DFT results

compound & space group & expt. & method & ΔE$_f$ [eV per atom] \\
\hline
S5 Sb2 Si1 & P2$_1$/c, No. 14 & - & r2SCAN+rVV10 & -0.48 \\
CrSi$_2$ (chromium silicide) & I4/mmm, No. 139 & CrSi2 (P6222): formation enthalpy = -23.1 kcal/mol (298 K) & r2SCAN meta-GGA & -0.27 \\
Co-Zn-Al compound Co$_4$ZnAl$_3$ & Im$\bar{3}$m, No. 229 & - & r2SCAN meta-GGA & -0.37 \\
Tl$_2$In$_2$Se$_3$ (thallium indium selenide) & P$\bar{6}$2m, No. 189 & - & HSE06+D3 & -0.51 \\
Cs$_4$CuGaTe$_4$ (cesium copper gallium telluride) & Pban, No. 50 & - & r2SCAN+rVV10 & -0.97 \\
Cu3FeRh4O9 & Cmc21 & - & r2SCAN+U & -0.99 \\
BaSrZr$_2$O$_6$ (barium strontium zirconium oxide) & Cmmm, No. 65 & - & HSE06 hybrid DFT & -3.40 \\
Mg2SiO3(OH)2 & P31m & - & r2SCAN+rVV10 & -2.52 \\
Na9Li4Fe3Zr3Ti5O27 & P3 & - & r2SCAN meta-GGA & -2.63 \\
ZnAlN (zinc aluminum nitride) & Cc, No. 9 & - & r2SCAN meta-GGA & -1.01 \\
Hf-Nb-Mn-Zn compound HfNbMn$_3$Zn & P6$_3$mc, No. 186 & - & r2SCAN meta-GGA & -0.13 \\
BaLaNbO5 & P63/mmc & - & r2SCAN meta-GGA & -3.08 \\
LuCuTe2 & R-3m & - & r2SCAN+rVV10 & -0.80 \\
YSc$_2$N$_3$ (yttrium scandium nitride) & P$\bar{3}$m1, No. 164 & - & HSE06 hybrid DFT & -1.93 \\
Fe$_2$Al$_2$Si$_3$ (iron aluminum silicide) & P6$_3$/mmc, No. 194 & - & r2SCAN meta-GGA & -0.10 \\
Mn-Cu-Ga compound Mn$_6$Cu$_3$Ga & P4/nmm, No. 129 & - & r2SCAN meta-GGA & -0.13 \\